Computed values

| crystal | space group | theory | result |
|---|---|---|---|
| PtRhTe$_{4}$ | P2/m | r2SCAN+rVV10 | mean Bader charge (Pt) -0.46 e; mean Bader charge (Rh) -0.20 e; mean Bader charge (Te) 0.17 e |
| (NO$_{2}$)$_{2}$(S$_{3}$O$_{10}$) | Cc | r2SCAN+rVV10 | mean Bader charge (N) 1.05 e; mean Bader charge (S) 3.92 e; mean Bader charge (O) -0.99 e |
| Ni$_{3}$InSn$_{5}$ | P6/mmm | r2SCAN meta-GGA | mean Bader charge (Ni) -0.34 e; mean Bader charge (In) 0.25 e; mean Bader charge (Sn) 0.15 e |
| Sr$_{2}$GeBr$_{6}$ | P2$_{1}$/c | r2SCAN+rVV10 | mean Bader charge (Sr) 1.61 e; mean Bader charge (Ge) 0.98 e; mean Bader charge (Br) -0.70 e |
| Ta2WRh | P4/mmm | r2SCAN meta-GGA | mean Bader charge (Ta) 0.99 e; mean Bader charge (W) -0.72 e; mean Bader charge (Rh) -1.27 e |
| CoNiPd | C2/m | r2SCAN meta-GGA | mean Bader charge (Co) 0.30 e; mean Bader charge (Ni) 0.04 e; mean Bader charge (Pd) -0.34 e |
| Sr$_{2}$Ag$_{3}$Sn | Pmc2$_{1}$ | r2SCAN meta-GGA | mean Bader charge (Sr) 1.37 e; mean Bader charge (Ag) -0.67 e; mean Bader charge (Sn) -0.73 e |
| C10H14CuIS2 | C2/m | r2SCAN+rVV10 | mean Bader charge (Cu) 0.42 e; mean Bader charge (C) -0.06 e; mean Bader charge (H) 0.05 e; mean Bader charge (S) 0.01 e; mean Bader charge (I) -0.52 e |